Computed values

DFT-PBEsol gives Fr2WOCl5 (space group I4mm) a Voigt–Reuss–Hill shear modulus of 5.67 GPa, a Hill-averaged Young's modulus of 14.56 GPa, a stiffness matrix element C11 of 17.39 GPa, a stiffness matrix element C12 of 6.40 GPa, a stiffness matrix element C13 of 8.70 GPa and a stiffness matrix element C33 of 19.26 GPa.